Relaxed structures from a DFT study of B at the coincidence interface of Cu(111) with Ta-terminated rock-salt TaN(111)

They can include metastable forms and reference structures, such as a clean host or a free molecule. Learned potentials proposed many of the starting structures, and made any amorphous part.

A slab (BCu90N27Ta36), relaxed in r2SCAN with the first 31 atoms held:
154
Lattice="8.849 2.1896 0 -6.3207 6.5687 0 0 0 35.55" pbc="T T F"
N 3.069 7.155 13.028
N 7.215 2.768 13.059
N 2.068 4.055 13.083
N 5.17 4.877 13.058
N -0.067 6.263 13.091
N 1.239 1.227 13.166
N 4.241 1.917 13.184
N -0.879 3.367 13.219
N -2.952 5.534 13.167
Ta 1.726 5.855 14.301
Ta -3.363 7.284 14.332
Ta 0.859 2.966 14.448
Ta 3.802 3.659 14.387
Ta -1.238 5.134 14.439
Ta 4.595 6.515 14.43
Ta -0.328 8.025 14.405
Ta 2.549 8.716 14.428
Ta 6.714 4.328 14.551
Cu 2.815 2.217 16.544
Cu 1.881 4.418 16.527
Cu 0.386 6.465 16.525
Cu 2.893 6.743 16.546
Cu 5.226 2.514 16.648
Cu 4.375 4.782 16.629
Cu -4.516 6.466 16.57
Cu -1.986 6.762 16.557
Cu 0.352 1.827 16.685
Cu 7.64 2.165 16.657
Cu -0.539 4.129 16.67
Cu -2.955 4.54 16.66
Cu -2.065 2.259 17.023
Ta -1.97 2.31 6.514
Ta 0.164 0.097 6.559
Ta 3.099 0.858 6.594
Ta 5.987 1.536 6.605
Ta 0.991 3.025 6.597
Ta 3.889 3.723 6.606
Ta -4.096 4.519 6.56
Ta -1.14 5.236 6.598
Ta 1.828 5.96 6.77
N -0.329 1.807 7.836
N 5.636 3.297 7.777
N -2.408 3.968 7.843
N 0.341 4.532 7.947
N 3.697 5.447 7.869
N -4.488 6.207 7.854
N 1.386 7.846 7.857
N 2.627 2.467 7.966
N -1.629 6.893 7.967
Ta 2.21 4.317 8.973
Ta 0.204 6.408 8.977
Ta 3.054 7.141 9.145
Ta 1.234 1.205 9.242
Ta 4.443 2.147 9.247
Ta 7.239 2.853 9.246
Ta 5.262 4.909 9.247
Ta -0.884 3.351 9.286
Ta -2.945 5.56 9.252
N 3.083 0.851 10.245
N 1.027 3.057 10.319
N -1.099 5.266 10.317
N 3.734 3.795 10.462
N 1.743 5.876 10.496
N -0.266 7.945 10.476
N 4.606 6.54 10.616
N 2.517 8.711 10.626
N 6.735 4.345 10.798
Ta 5.391 3.071 11.746
Ta -4.46 6.226 11.73
Ta -0.267 1.835 11.767
Ta 2.562 2.368 11.754
Ta -2.371 4.015 11.764
Ta 0.362 4.545 11.761
Ta -1.74 6.816 11.754
Ta 3.384 5.315 11.922
Ta 1.241 7.537 11.934
Cu 1.714 5.873 18.647
Cu 1.736 1.468 18.729
Cu 4.209 1.504 18.717
Cu 3.025 3.704 18.652
Cu -0.818 5.831 18.661
Cu -3.319 5.909 18.729
Cu 4.263 5.973 18.726
Cu 0.353 8.031 18.735
Cu 2.937 8.098 18.666
Cu 0.531 3.617 18.752
Cu -0.812 1.45 18.88
Cu -2.037 3.725 18.882
Cu 5.465 3.708 18.859
Cu 0.473 0.755 20.837
Cu 2.979 0.763 20.817
Cu 1.736 2.947 20.806
Cu 4.22 2.941 20.822
Cu 0.45 5.142 20.76
Cu 2.973 5.144 20.75
Cu -4.612 5.162 20.792
Cu -2.078 5.167 20.839
Cu -0.832 7.315 20.793
Cu 1.71 7.332 20.752
Cu 6.759 2.934 20.854
Cu -0.792 2.956 20.865
Cu 5.494 5.158 20.851
Cu 0.448 6.593 22.844
Cu 2.966 6.594 22.838
Cu -2.079 2.214 22.894
Cu 0.456 2.215 22.9
Cu 2.97 2.212 22.888
Cu 5.494 2.206 22.873
Cu 8.038 2.208 22.875
Cu -3.349 4.41 22.883
Cu -0.811 4.412 22.889
Cu 1.701 4.408 22.857
Cu 4.22 4.404 22.864
Cu -4.605 6.59 22.892
Cu -2.083 6.597 22.89
Cu 4.236 1.478 24.944
Cu -2.079 3.674 24.945
Cu 2.951 3.679 24.935
Cu 5.484 3.667 24.908
Cu -0.814 5.867 24.942
Cu 1.7 5.864 24.93
Cu 4.223 5.867 24.917
Cu 0.445 8.049 24.922
Cu 2.973 8.049 24.942
Cu -0.814 1.484 24.953
Cu 1.714 1.485 24.958
Cu 0.424 3.665 24.976
Cu -3.345 5.858 24.953
Cu 5.482 5.114 26.94
Cu 0.466 0.745 27.003
Cu 2.981 0.747 27.009
Cu 1.68 2.944 27.016
Cu 4.197 2.932 26.97
Cu 6.742 2.944 26.955
Cu -4.591 5.117 27.007
Cu -2.062 5.141 26.997
Cu 0.444 5.123 27.01
Cu 2.968 5.141 26.994
Cu -0.81 7.329 27.002
Cu 1.71 7.336 27
Cu -0.901 2.893 27.131
B 6.455 4.246 28.633
Cu 2.985 2.211 29.046
Cu 5.527 2.288 29.026
Cu 7.981 2.348 29.007
Cu -3.225 4.26 29.003
Cu 1.756 4.418 29.046
Cu 4.304 4.399 29.026
Cu -4.586 6.562 29.039
Cu -2.06 6.591 29.038
Cu 0.469 6.624 29.039
Cu 2.992 6.619 29.029
Cu 0.479 2.224 29.065
Cu -0.761 4.417 29.063

A slab (BCu90N27Ta36), relaxed in r2SCAN with the first 31 atoms held:
154
Lattice="8.849 2.1896 0 -6.3207 6.5687 0 0 0 35.55" pbc="T T F"
N 3.069 7.155 13.028
N 7.215 2.768 13.059
N 2.068 4.055 13.083
N 5.17 4.877 13.058
N -0.067 6.263 13.091
N 1.239 1.227 13.166
N 4.241 1.917 13.184
N -0.879 3.367 13.219
N -2.952 5.534 13.167
Ta 1.726 5.855 14.301
Ta -3.363 7.284 14.332
Ta 0.859 2.966 14.448
Ta 3.802 3.659 14.387
Ta -1.238 5.134 14.439
Ta 4.595 6.515 14.43
Ta -0.328 8.025 14.405
Ta 2.549 8.716 14.428
Ta 6.714 4.328 14.551
Cu 2.815 2.217 16.544
Cu 1.881 4.418 16.527
Cu 0.386 6.465 16.525
Cu 2.893 6.743 16.546
Cu 5.226 2.514 16.648
Cu 4.375 4.782 16.629
Cu -4.516 6.466 16.57
Cu -1.986 6.762 16.557
Cu 0.352 1.827 16.685
Cu 7.64 2.165 16.657
Cu -0.539 4.129 16.67
Cu -2.955 4.54 16.66
Cu -2.065 2.259 17.023
B 5.605 3.271 5.153
Ta 5.93 1.558 6.49
Ta -1.984 2.295 6.454
Ta 3.909 3.667 6.495
Ta 0.177 0.099 6.564
Ta 3.095 0.854 6.603
Ta 0.988 3.018 6.609
Ta -4.095 4.535 6.567
Ta -1.147 5.234 6.61
Ta 1.829 5.962 6.782
N -0.327 1.798 7.845
N 3.693 5.413 7.845
N -4.493 6.206 7.849
N 1.35 7.845 7.828
N 5.606 3.268 7.873
N -2.42 3.968 7.853
N 2.619 2.462 7.986
N 0.336 4.53 7.952
N -1.634 6.886 7.987
Ta 2.212 4.327 8.96
Ta 0.217 6.41 8.964
Ta 3.053 7.143 9.145
Ta 1.229 1.208 9.244
Ta -2.942 5.557 9.249
Ta 4.433 2.139 9.29
Ta 7.274 2.828 9.262
Ta -0.892 3.344 9.273
Ta 5.238 4.94 9.266
N 3.067 0.835 10.257
N 1.02 3.054 10.314
N -1.102 5.261 10.309
N 3.722 3.8 10.465
N 1.738 5.871 10.502
N -0.261 7.935 10.476
N 4.598 6.562 10.631
N 2.54 8.701 10.643
N 6.735 4.344 10.78
Ta 5.395 3.074 11.737
Ta -4.455 6.23 11.74
Ta -0.273 1.835 11.764
Ta 2.56 2.369 11.753
Ta -2.37 4.01 11.76
Ta 0.358 4.543 11.753
Ta -1.736 6.813 11.752
Ta 3.385 5.316 11.922
Ta 1.242 7.538 11.935
Cu 1.718 5.872 18.648
Cu 1.742 1.466 18.727
Cu 4.215 1.503 18.719
Cu 3.031 3.703 18.651
Cu -0.813 5.832 18.661
Cu -3.315 5.909 18.729
Cu 4.268 5.971 18.727
Cu 0.36 8.03 18.74
Cu 2.941 8.097 18.666
Cu 0.535 3.617 18.752
Cu -0.809 1.449 18.879
Cu -2.034 3.726 18.881
Cu 5.471 3.706 18.862
Cu 2.981 5.14 20.75
Cu 0.478 0.753 20.832
Cu 2.984 0.763 20.818
Cu 1.74 2.944 20.801
Cu 4.227 2.94 20.826
Cu 0.455 5.142 20.76
Cu -4.606 5.159 20.791
Cu -2.074 5.169 20.839
Cu -0.825 7.318 20.797
Cu 1.718 7.328 20.756
Cu 6.765 2.935 20.858
Cu -0.792 2.953 20.862
Cu 5.5 5.157 20.855
Cu 1.713 4.408 22.846
Cu 0.455 6.598 22.847
Cu 2.981 6.589 22.841
Cu -2.076 2.216 22.907
Cu 0.457 2.212 22.89
Cu 2.975 2.213 22.886
Cu 5.503 2.214 22.886
Cu 8.045 2.208 22.876
Cu -3.341 4.411 22.887
Cu -0.81 4.416 22.882
Cu 4.235 4.403 22.876
Cu -4.598 6.589 22.884
Cu -2.075 6.605 22.889
Cu 1.711 1.48 24.944
Cu 4.24 1.491 24.947
Cu 0.444 3.673 24.932
Cu 2.97 3.674 24.933
Cu -3.337 5.863 24.945
Cu -0.811 5.871 24.934
Cu 1.714 5.864 24.915
Cu 4.246 5.859 24.931
Cu 2.983 8.046 24.932
Cu 0.451 8.06 24.932
Cu -0.815 1.481 24.956
Cu -2.076 3.675 24.957
Cu 5.504 3.676 24.956
Cu 0.441 0.745 26.997
Cu 2.976 0.746 26.992
Cu -0.835 2.925 27.031
Cu 1.706 2.938 26.984
Cu 4.242 2.944 26.999
Cu 6.767 2.96 27.032
Cu -4.607 5.12 26.985
Cu -2.075 5.121 26.998
Cu 0.452 5.124 26.98
Cu 2.976 5.131 26.98
Cu 5.523 5.117 27.033
Cu -0.812 7.321 26.985
Cu 1.708 7.316 26.98
Cu 0.472 2.202 29.006
Cu 2.981 2.205 29.039
Cu 5.489 2.185 29.006
Cu 8.046 2.182 29.005
Cu -3.355 4.418 29.006
Cu -0.802 4.418 29.006
Cu 1.703 4.394 29.031
Cu 4.214 4.395 29.007
Cu -4.612 6.588 29.038
Cu -2.082 6.58 29.038
Cu 0.454 6.591 29.032
Cu 2.98 6.575 29.032

A slab (BCu90N27Ta36), relaxed in r2SCAN with the first 31 atoms held:
154
Lattice="8.849 2.1896 0 -6.3207 6.5687 0 0 0 35.55" pbc="T T F"
N 3.069 7.155 13.028
N 7.215 2.768 13.059
N 2.068 4.055 13.083
N 5.17 4.877 13.058
N -0.067 6.263 13.091
N 1.239 1.227 13.166
N 4.241 1.917 13.184
N -0.879 3.367 13.219
N -2.952 5.534 13.167
Ta 1.726 5.855 14.301
Ta -3.363 7.284 14.332
Ta 0.859 2.966 14.448
Ta 3.802 3.659 14.387
Ta -1.238 5.134 14.439
Ta 4.595 6.515 14.43
Ta -0.328 8.025 14.405
Ta 2.549 8.716 14.428
Ta 6.714 4.328 14.551
Cu 2.815 2.217 16.544
Cu 1.881 4.418 16.527
Cu 0.386 6.465 16.525
Cu 2.893 6.743 16.546
Cu 5.226 2.514 16.648
Cu 4.375 4.782 16.629
Cu -4.516 6.466 16.57
Cu -1.986 6.762 16.557
Cu 0.352 1.827 16.685
Cu 7.64 2.165 16.657
Cu -0.539 4.129 16.67
Cu -2.955 4.54 16.66
Cu -2.065 2.259 17.023
Ta -1.981 2.301 6.523
Ta 0.158 0.087 6.577
Ta 3.087 0.848 6.602
Ta 5.975 1.525 6.602
Ta 0.983 3.017 6.6
Ta 3.876 3.715 6.604
Ta -4.106 4.515 6.576
Ta -1.15 5.229 6.6
Ta 1.818 5.952 6.775
N -0.338 1.805 7.84
N 5.624 3.288 7.781
N -2.414 3.963 7.849
N 0.332 4.526 7.948
N 3.699 5.426 7.875
N -4.494 6.201 7.875
N 1.364 7.849 7.863
N 2.627 2.463 7.967
N -1.634 6.895 7.967
Ta 2.202 4.311 8.974
Ta 0.197 6.402 8.978
Ta 3.035 7.123 9.122
Ta 1.232 1.216 9.249
Ta 4.441 2.145 9.251
Ta 7.231 2.855 9.251
Ta -0.887 3.349 9.29
Ta 5.264 4.901 9.253
Ta -2.934 5.56 9.262
N 3.078 0.849 10.249
N 1.025 3.059 10.328
N -1.096 5.263 10.326
N 3.731 3.794 10.463
N 1.74 5.875 10.493
N -0.268 7.944 10.478
N 4.597 6.545 10.598
N 2.522 8.702 10.608
N 6.735 4.344 10.805
Ta 5.389 3.071 11.748
Ta -4.461 6.225 11.731
Ta -0.267 1.828 11.765
Ta 2.563 2.365 11.756
Ta -2.378 4.014 11.762
Ta 0.363 4.546 11.765
Ta -1.743 6.816 11.756
Ta 3.385 5.316 11.922
Ta 1.242 7.538 11.934
Cu 1.715 5.872 18.647
Cu 1.739 1.467 18.726
Cu 4.212 1.505 18.718
Cu 3.029 3.704 18.651
Cu -0.816 5.832 18.661
Cu -3.317 5.909 18.73
Cu 4.266 5.972 18.726
Cu 0.358 8.031 18.739
Cu 2.939 8.096 18.666
Cu 0.533 3.618 18.75
Cu -0.811 1.448 18.879
Cu -2.037 3.726 18.881
Cu 5.47 3.708 18.862
Cu 2.979 5.144 20.748
Cu 0.478 0.754 20.831
Cu 2.982 0.763 20.815
Cu 1.739 2.947 20.798
Cu 4.225 2.944 20.823
Cu 0.45 5.144 20.759
Cu -4.608 5.159 20.794
Cu -2.077 5.167 20.841
Cu -0.829 7.318 20.794
Cu 1.715 7.33 20.756
Cu 6.765 2.938 20.86
Cu -0.792 2.955 20.86
Cu 5.499 5.159 20.858
Cu 1.707 4.41 22.841
Cu 0.45 6.596 22.843
Cu 2.977 6.589 22.846
Cu -2.074 2.221 22.912
Cu 0.454 2.213 22.886
Cu 2.97 2.214 22.876
Cu 5.502 2.215 22.877
Cu 8.047 2.209 22.875
Cu -3.344 4.408 22.897
Cu -0.814 4.412 22.887
Cu 4.231 4.403 22.874
Cu -4.6 6.586 22.887
Cu -2.08 6.599 22.888
Cu 1.705 1.479 24.939
Cu 4.236 1.495 24.917
Cu 0.443 3.67 24.937
Cu 2.96 3.674 24.925
Cu 5.507 3.681 24.944
Cu -0.818 5.863 24.936
Cu 1.705 5.862 24.918
Cu 4.236 5.854 24.941
Cu 2.977 8.041 24.943
Cu 0.453 8.055 24.92
Cu -0.813 1.482 24.959
Cu -2.079 3.697 24.988
Cu -3.343 5.854 24.959
Cu -0.829 7.334 26.946
Cu 0.458 0.726 27.01
Cu 2.98 0.762 26.96
Cu -0.828 2.938 27.016
Cu 1.704 2.923 27
Cu 6.77 2.927 27.003
Cu 4.236 2.97 26.969
Cu -4.625 5.101 27.002
Cu 0.441 5.103 26.985
Cu 2.961 5.118 26.99
Cu 5.514 5.141 27.014
Cu 1.685 7.297 26.997
Cu -2.084 5.22 27.141
B -2.081 6.928 28.637
Cu 3.017 2.141 29.031
Cu 5.458 2.137 29.027
Cu 0.46 2.157 29.041
Cu 8.043 2.161 29.031
Cu 6.756 4.335 29.048
Cu 1.697 4.368 29.029
Cu 4.228 4.375 29.04
Cu -4.458 6.545 29.012
Cu 0.27 6.54 29
Cu 2.936 6.566 29.031
Cu -3.352 4.344 29.067
Cu -0.83 4.327 29.065

A slab (BCu90N27Ta36), relaxed in r2SCAN with the first 31 atoms held:
154
Lattice="8.849 2.1896 0 -6.3207 6.5687 0 0 0 35.55" pbc="T T F"
N 3.069 7.155 13.028
N 7.215 2.768 13.059
N 2.068 4.055 13.083
N 5.17 4.877 13.058
N -0.067 6.263 13.091
N 1.239 1.227 13.166
N 4.241 1.917 13.184
N -0.879 3.367 13.219
N -2.952 5.534 13.167
Ta 1.726 5.855 14.301
Ta -3.363 7.284 14.332
Ta 0.859 2.966 14.448
Ta 3.802 3.659 14.387
Ta -1.238 5.134 14.439
Ta 4.595 6.515 14.43
Ta -0.328 8.025 14.405
Ta 2.549 8.716 14.428
Ta 6.714 4.328 14.551
Cu 2.815 2.217 16.544
Cu 1.881 4.418 16.527
Cu 0.386 6.465 16.525
Cu 2.893 6.743 16.546
Cu 5.226 2.514 16.648
Cu 4.375 4.782 16.629
Cu -4.516 6.466 16.57
Cu -1.986 6.762 16.557
Cu 0.352 1.827 16.685
Cu 7.64 2.165 16.657
Cu -0.539 4.129 16.67
Cu -2.955 4.54 16.66
Cu -2.065 2.259 17.023
Ta -1.972 2.308 6.515
Ta 0.163 0.095 6.562
Ta 3.097 0.856 6.596
Ta 5.984 1.534 6.605
Ta 0.99 3.023 6.598
Ta 3.887 3.722 6.606
Ta -4.098 4.519 6.563
Ta -1.142 5.234 6.599
Ta 1.826 5.959 6.771
N -0.33 1.807 7.837
N 5.634 3.296 7.777
N -2.409 3.967 7.845
N 0.339 4.531 7.947
N 3.697 5.443 7.87
N -4.489 6.206 7.857
N 1.382 7.846 7.858
N 2.627 2.466 7.966
N -1.63 6.894 7.968
Ta 2.208 4.316 8.974
Ta 0.203 6.407 8.977
Ta 3.051 7.138 9.141
Ta 1.234 1.206 9.244
Ta 4.443 2.147 9.248
Ta 7.237 2.853 9.247
Ta 5.262 4.907 9.248
Ta -0.885 3.35 9.287
Ta -2.943 5.561 9.255
N 3.083 0.851 10.246
N 1.027 3.057 10.321
N -1.098 5.265 10.319
N 3.733 3.795 10.463
N 1.742 5.876 10.495
N -0.267 7.945 10.477
N 4.605 6.54 10.613
N 2.517 8.709 10.622
N 6.735 4.345 10.799
Ta 5.391 3.071 11.746
Ta -4.461 6.226 11.729
Ta -0.267 1.834 11.767
Ta 2.562 2.367 11.754
Ta -2.373 4.015 11.764
Ta 0.362 4.545 11.762
Ta -1.74 6.815 11.754
Ta 3.384 5.316 11.922
Ta 1.241 7.537 11.934
Cu 3.033 3.706 18.649
Cu 1.719 5.875 18.641
Cu 1.74 1.467 18.731
Cu 4.212 1.508 18.724
Cu 0.537 3.618 18.744
Cu -0.815 5.836 18.659
Cu -3.315 5.915 18.73
Cu 4.271 5.978 18.725
Cu 0.355 8.033 18.738
Cu 2.942 8.099 18.664
Cu -0.809 1.447 18.879
Cu -2.033 3.73 18.879
Cu 5.471 3.711 18.865
Cu 0.456 5.15 20.742
Cu 2.986 5.151 20.741
Cu 1.717 7.333 20.746
Cu 0.481 0.75 20.841
Cu 2.98 0.771 20.832
Cu 4.227 2.95 20.832
Cu -0.785 2.954 20.849
Cu 1.742 2.952 20.794
Cu -4.602 5.17 20.797
Cu -2.077 5.181 20.835
Cu -0.832 7.325 20.799
Cu 6.765 2.934 20.86
Cu 5.504 5.17 20.856
Cu -0.803 4.422 22.844
Cu 1.72 4.424 22.82
Cu 0.452 6.609 22.831
Cu 2.985 6.605 22.83
Cu -2.075 2.218 22.888
Cu 0.464 2.203 22.876
Cu 2.97 2.227 22.896
Cu 5.496 2.222 22.897
Cu 8.046 2.2 22.879
Cu -3.339 4.433 22.897
Cu 4.237 4.422 22.874
Cu -4.581 6.586 22.934
Cu -2.087 6.615 22.911
Cu -0.824 1.468 24.925
Cu -2.062 3.692 24.903
Cu 0.48 3.664 24.873
Cu 2.969 3.707 24.93
Cu -0.801 5.872 24.895
Cu 1.718 5.895 24.888
Cu 4.227 5.901 24.931
Cu 0.419 8.062 24.947
Cu 1.719 1.47 24.969
Cu 4.222 1.525 24.968
Cu 5.492 3.722 24.955
Cu 2.987 8.059 24.958
Cu -3.255 5.837 25.132
B -1.734 4.96 26.604
Cu -0.837 2.959 26.911
Cu 0.442 5.151 26.905
Cu 0.388 0.786 27.011
Cu 1.687 2.98 26.982
Cu 4.217 2.997 26.994
Cu 6.697 2.962 26.989
Cu 2.964 5.19 26.974
Cu 5.558 5.351 26.996
Cu -0.966 7.18 27.005
Cu 1.636 7.351 26.994
Cu 2.909 0.798 27.069
Cu -4.671 5.201 27.056
Cu -1.086 4.576 28.688
Cu -2.168 2.28 29.014
Cu 0.338 2.317 29.002
Cu 5.419 2.252 29.007
Cu 7.935 2.277 29.035
Cu 1.604 4.478 28.989
Cu 4.175 4.478 28.998
Cu 0.348 6.644 29.032
Cu 2.866 6.652 29.044
Cu 2.885 2.31 29.052
Cu -3.484 4.501 29.105
Cu -4.72 6.681 29.093
Cu -2.221 6.69 29.124

A slab (BCu91N27Ta36), relaxed in r2SCAN with the first 31 atoms held:
155
Lattice="8.849 2.1896 0 -6.3207 6.5687 0 0 0 35.55" pbc="T T F"
N 3.069 7.155 13.028
N 7.215 2.768 13.059
N 2.068 4.055 13.083
N 5.17 4.877 13.058
N -0.067 6.263 13.091
N 1.239 1.227 13.166
N 4.241 1.917 13.184
N -0.879 3.367 13.219
N -2.952 5.534 13.167
Ta 1.726 5.855 14.301
Ta -3.363 7.284 14.332
Ta 0.859 2.966 14.448
Ta 3.802 3.659 14.387
Ta -1.238 5.134 14.439
Ta 4.595 6.515 14.43
Ta -0.328 8.025 14.405
Ta 2.549 8.716 14.428
Ta 6.714 4.328 14.551
Cu 2.815 2.217 16.544
Cu 1.881 4.418 16.527
Cu 0.386 6.465 16.525
Cu 2.893 6.743 16.546
Cu 5.226 2.514 16.648
Cu 4.375 4.782 16.629
Cu -4.516 6.466 16.57
Cu -1.986 6.762 16.557
Cu 0.352 1.827 16.685
Cu 7.64 2.165 16.657
Cu -0.539 4.129 16.67
Cu -2.955 4.54 16.66
Cu -2.065 2.259 17.023
B -0.353 1.756 5.175
Ta 0.17 0.12 6.543
Ta -1.997 2.339 6.46
Ta 0.932 2.973 6.522
Ta 3.029 0.835 6.625
Ta 5.892 1.486 6.605
Ta 3.829 3.71 6.635
Ta -4.138 4.517 6.626
Ta -1.2 5.206 6.611
Ta 1.757 5.938 6.804
N 5.607 3.29 7.758
N 1.32 7.874 7.821
N -0.351 1.804 7.937
N -2.445 3.993 7.924
N 3.686 5.41 7.912
N 2.611 2.445 7.986
N 0.309 4.536 7.966
N -4.517 6.175 7.983
N -1.681 6.883 7.959
Ta 2.168 4.283 8.955
Ta 0.149 6.428 9.001
Ta 2.936 7.082 9.051
Ta 4.441 2.135 9.237
Ta 1.23 1.242 9.321
Ta 7.162 2.809 9.256
Ta -0.899 3.369 9.33
Ta 5.259 4.86 9.25
Ta -2.918 5.592 9.348
N 3.082 0.876 10.296
N 1.015 3.076 10.364
N -1.087 5.274 10.372
N 3.723 3.773 10.455
N 1.73 5.867 10.487
N 4.567 6.546 10.532
N -0.307 7.93 10.531
N 2.511 8.676 10.566
N 6.741 4.334 10.791
Ta -4.484 6.202 11.723
Ta -0.273 1.806 11.759
Ta 2.555 2.374 11.772
Ta 5.384 3.084 11.761
Ta -2.405 3.998 11.758
Ta 0.368 4.551 11.777
Ta -1.762 6.804 11.78
Ta 3.393 5.319 11.902
Ta 1.248 7.542 11.941
Cu 1.716 5.87 18.647
Cu 1.74 1.464 18.729
Cu 4.213 1.502 18.72
Cu 3.029 3.701 18.652
Cu -0.815 5.829 18.662
Cu -3.316 5.907 18.73
Cu 4.266 5.97 18.726
Cu 0.357 8.028 18.739
Cu 2.939 8.095 18.665
Cu 0.533 3.613 18.75
Cu -0.811 1.446 18.878
Cu -2.036 3.723 18.882
Cu 5.469 3.705 18.862
Cu 2.978 5.138 20.749
Cu 0.475 0.748 20.833
Cu 2.982 0.759 20.819
Cu 1.739 2.941 20.801
Cu 4.225 2.937 20.827
Cu 0.453 5.138 20.759
Cu -4.609 5.156 20.791
Cu -2.077 5.165 20.84
Cu -0.828 7.312 20.797
Cu 1.715 7.324 20.755
Cu -0.792 2.949 20.861
Cu 6.761 2.929 20.857
Cu 5.497 5.154 20.855
Cu 1.711 4.402 22.846
Cu 0.451 6.59 22.846
Cu 2.976 6.584 22.841
Cu -2.08 2.209 22.899
Cu 0.456 2.206 22.889
Cu 2.973 2.207 22.89
Cu 5.498 2.204 22.886
Cu 8.04 2.2 22.875
Cu -3.346 4.407 22.887
Cu -0.811 4.409 22.882
Cu 4.23 4.399 22.875
Cu -4.602 6.584 22.888
Cu -2.08 6.597 22.893
Cu -0.817 1.473 24.946
Cu -2.082 3.671 24.946
Cu 0.447 3.669 24.935
Cu 2.967 3.67 24.936
Cu 5.497 3.669 24.944
Cu -0.814 5.862 24.938
Cu 1.709 5.858 24.918
Cu 4.235 5.858 24.933
Cu 0.445 8.046 24.934
Cu 2.975 8.04 24.935
Cu 1.709 1.475 24.951
Cu 4.236 1.481 24.954
Cu -3.344 5.858 24.952
Cu 0.443 0.735 27
Cu 2.971 0.739 27.008
Cu -0.821 2.929 26.996
Cu 1.704 2.929 26.998
Cu 4.23 2.932 27.001
Cu 6.761 2.93 26.996
Cu -4.614 5.117 26.999
Cu -2.082 5.121 27.002
Cu 0.444 5.12 26.991
Cu 2.968 5.12 26.991
Cu 5.497 5.121 26.997
Cu -0.82 7.31 27
Cu 1.706 7.307 26.99
Cu -2.087 2.197 29.037
Cu 0.441 2.195 29.039
Cu 2.969 2.196 29.044
Cu 5.497 2.198 29.04
Cu 8.025 2.195 29.037
Cu -3.349 4.387 29.04
Cu -0.82 4.386 29.038
Cu 1.705 4.386 29.036
Cu 4.233 4.388 29.039
Cu -4.615 6.574 29.044
Cu -2.085 6.576 29.044
Cu 0.443 6.575 29.037
Cu 2.969 6.575 29.036
